At the LAK on r2SCAN geometries level, a Ga atom (with a share of the trapped electrons; neighbours O at 1.85, 1.88 and 1.97 Å; nearest metal Ga at 2.65 Å; 1.42 Å from the defect) at an O vacancy (charge 0; the missing O was bonded to 2 Ga and 1 Zn; nearest metals Ga at 1.4 Å, Ga at 1.5 Å, Zn at 2.1 Å, Zn at 3.1 Å and Ga at 3.1 Å) in amorphous Ga-Zn oxide (Ga:Zn = 2:1) (remark: such values missed their lab check; a learned potential made the glass) shows a ⁷¹Ga quadrupolar coupling constant C_Q of 22.3 MHz and an electric field gradient asymmetry parameter of 0.26. According to r²SCAN, a Ga atom (with a share of the trapped electrons; neighbours O at 1.85, 1.90 and 1.92 Å; nearest metal Ga at 2.45 Å; 1.62 Å from the defect) at an O vacancy with one H 2.1 Å away (charge -1; as H on metal; the missing O was bonded to 3 Ga; the metals nearest to the vacant site are Ga at 1.5 Å, Ga at 1.6 Å, Ga at 2.1 Å, Ga at 3.2 Å and Zn at 3.3 Å) in gallium zinc oxide (amorphous, 5 Ga per 1 Zn) (remark: such values missed their lab check; a learned potential made the glass; metals trap two of the electrons) has a ⁷¹Ga quadrupolar coupling constant C_Q of -22.4 MHz and an electric field gradient asymmetry parameter of 0.73.